DFT results

We ran PBEsol at r²SCAN's lattice on a H_i-N_P pair in zinc-blende GaP in F-43m, #216 (charge +1, C3v symmetry, local vibrational mode: the 2nd highest of 4, a bend or wag of H across its bond to N, 2-fold degenerate) and found that its harmonic vibrational frequency (64-site supercell, single k-point) is 842 1/cm. We ran rev-vdW-DF2 on the band of the O-H stretch of weakly hydrogen-bonded OH bonded to Si (the lower in wavenumber of 2 such; 3 modes per cell) at the reacting site before the step O-SiMe3* + AlCl3 → O-AlCl2* + SiMe3Cl (earlier: SiMe3(NMe2) binds at O-H and loses NMe2 as HNMe2) on SiO2(101) (α-cristobalite, 4.9 single silanols/nm²) (cell area 1.6 nm²) (remark: such values missed their lab check in r2SCAN+rVV10) and found that its intensity-weighted mean harmonic frequency is 3535 1/cm. When the band of the bend of OH bonded to Ga and In (mixed with the bend of OH bonded to two Zn; the 3rd highest in wavenumber of 3 such; 2 modes per cell) at the reacting site before the step O-H* + O-SiH2(NEt2)* → (O)2SiH2* + HNEt2 (earlier: SiH2(NEt2)2 binds at O-H and loses NEt2 as HNEt2) on a-InGaZnO4 (6.9 OH/nm²) (cell area 1.2 nm²) is calculated with r²SCAN+rVV10 (remark: such values missed their lab check in r2SCAN+rVV10; one small patch, and a learned potential made the glass), the intensity-weighted mean harmonic frequency is 759 1/cm. We ran r²SCAN on a P_In-Mg_In pair in ZB InP (charge +1, Cs symmetry, local vibrational mode: the 11th highest of 12 found about its light atoms, in a phonon gap) (remark: its lab check passed, but had no case like this; further local modes may be missing) and found that its harmonic wavenumber ν̃ is 190 1/cm and its ω_harm (²⁶Mg substituted for ²⁴Mg at the defect Mg) is 190 1/cm. We ran r²SCAN+rVV10 on the band of the rock of CH3 bonded to Si (mixed with the antisymmetric Si-C stretch of CH3 bonded to Si; the lower in wavenumber of 2 such; 2 modes per cell) at the reacting site after the step O-H* + SiMe3(NMe2) → O-SiMe3* + HNMe2 on OH-terminated monoclinic ZrO2(-111) (4.5 bridging OH nm⁻²) (cell area 1.3 nm²) (remark: such values missed their lab check in r2SCAN+rVV10; the product may have lower forms) and found that its intensity-weighted mean harmonic frequency is 757 1/cm and its ω_harm (D in place of H) is 620 1/cm. We ran GGA-PBEsol on the band of the symmetric Sn-H stretch of SnH3 bonded to Ge (one mode per cell) at the reacting site after the step SnH4(g) → SnH3* + H* (at neighbouring atoms of two dimers in one row (bare Ge and bare Ge)) on pristine Si(001)(2×1) (cell area 2.4 nm²) (remark: the product may have lower forms) and found that its band position (harmonic approximation) is 1862 1/cm. We ran r²SCAN+rVV10 on the band of the symmetric Si-C stretch of CH3 bonded to Si (one mode per cell) at the reacting site after the step SiMe3(NMe2) → SiMe3* + NMe2* on W(110)-(2×1)-O surface, 0.5 ML O in threefold hollows (cell area 1.1 nm²) (remark: such values missed their lab check in r2SCAN+rVV10; the product may have lower forms) and found that its band position (harmonic approximation) is 628 1/cm and its ω_harm (D in place of H) is 562 1/cm. When a Ti_Mg-B_Mg pair in MgO (magnesium oxide) in Fm-3m, #225 (charge +1, C1 symmetry, local vibrational mode: the 3rd highest of 4, mostly of atoms other than the defect's B) is calculated with HSE06 at r²SCAN's lattice (remark: its lab check passed, but had no case like this), the harmonic wavenumber ν̃ is 883 1/cm. We ran r²SCAN on Be on Ga's site next to Cl on O's site in β-Ga2O3 in C2/m (charge +2, at a 4-fold site of Ga and a 3-fold site of O, C1 symmetry, local vibrational mode: the highest of 2) (remark: its lab check passed, but had no case like this; the ground state's spin is unsure) and found that its harmonic wavenumber ν̃ is 890 1/cm. When interstitial H in Cu2O in Pn-3m (charge +1, Cs symmetry, local vibrational mode: the 4th highest of 6 found about its light atoms, mostly of atoms other than the defect's H, in a phonon gap) is calculated with r²SCAN (remark: its lab check passed, but had no case like this; the structure may be metastable in r2SCAN), the harmonic wavenumber ν̃ is 480 1/cm, the harmonic frequency with the defect's H replaced by D is 465 1/cm and the ¹⁸O-labelled mode wavenumber in the harmonic approximation (label replacing one ¹⁶O at 0.98 Å from the H of the defect) is 462 1/cm. We ran PBEsol at r²SCAN's lattice on As on N's site next to Be on Ga's site in wurtzite GaN in P63mc (charge +1, Cs symmetry, local vibrational mode: the 3rd highest of 7, mostly of atoms other than the defect's Be, in a phonon gap) (remark: its lab check passed, but had no case like this; the structure may be metastable in r2SCAN; the structure changed as it relaxed) and found that its harmonic wavenumber ν̃ is 502 1/cm. We ran GGA-PBEsol on the band of the bend of CH bonded to two C, Ir and Ru (the 3rd highest in wavenumber of 3 such; 2 modes per cell) at the reacting site after the step Ru(EtCp)2 → C14H17Ru* + H* (Ru(EtCp)2 dissociates at a C-H bond of an ethyl's CH3) on clean (111) surface of iridium (cell area 1.0 nm²) (remark: such values missed their lab check in r2SCAN+rVV10; the product may have lower forms) and found that its intensity-weighted mean harmonic frequency is 502 1/cm. When the band of the rock of NH2 bonded to Si (the 2nd highest in wavenumber of 3 such; one mode per cell) at the reacting site after the step N-HfCl(NH2)2* + NH3 → N-Hf(NH2)3* + HCl (earlier: HfCl4 binds at N-H and loses Cl as HCl, then NH3 replaces the grafted group's Cl with NH2, releasing HCl (twice)) on β-Si3N4(0001) with 6.0 NH2 and 6.0 NH per nm² (1.5 nm² cell) is calculated with GGA-PBEsol (remark: such values missed their lab check in r2SCAN+rVV10; the product may have lower forms), the band position (harmonic approximation) is 946 1/cm. When the C_S defect in 2H-WS2 (2H polytype, at the measured lattice, charge -1, C3v symmetry, local vibrational mode: the highest of 2, 2-fold degenerate) is calculated with r²SCAN, the harmonic wavenumber ν̃ is 632 1/cm, the wavenumber ν̃ in the harmonic approximation from the smaller displacement set of the XC functional comparison is 635 1/cm and the harmonic frequency with ¹³C substituted for ¹²C at the defect C atom is 608 1/cm. When a gain peak (mostly the antisymmetric C-H stretch of CH3 bonded to Si) in the infrared difference spectrum (after less before, reacting groups only, field normal to the surface, 20 cm-1 line width) of the step N-H* + SiMe3(NMe2) → N-SiMe3* + HNMe2 on aminated monoclinic HfO2(001) with 3.8 bridging NH2 and 3.8 bridging OH per nm² (cell area 1.1 nm²) is calculated with r²SCAN+rVV10 (remark: such values missed their lab check in r2SCAN+rVV10; the product may have lower forms), the band position (harmonic approximation) is 3082 1/cm. We ran r²SCAN+rVV10 on the band of the antisymmetric deformation of CH3 bonded to Pt (mixed with the antisymmetric deformation of CH3 bonded to two Mo and Pt; 2 modes per cell) at the reacting site after the step Pt(MeCp)Me3 → Pt(MeCp)Me2* + Me* on bare Mo(110) (1.1 nm² cell) (remark: such values missed their lab check in r2SCAN+rVV10; other bonds also changed, which the equation doesn't show; the product may have lower forms) and found that its intensity-weighted mean harmonic frequency is 1446 1/cm and its ω_harm (D in place of H) is 1052 1/cm.